formula, space group, system, theory, four-phonon contribution to the total scattering rate of heat-carrying phonons at 300 K (r2SCAN) [%], "phonon mean free path at 50% cumulative lattice thermal conductivity at 300 K (BTE, r2SCAN) [nm]"
CuHgInTe3, P2221, temperature: 300, r2SCAN, 33, 12.7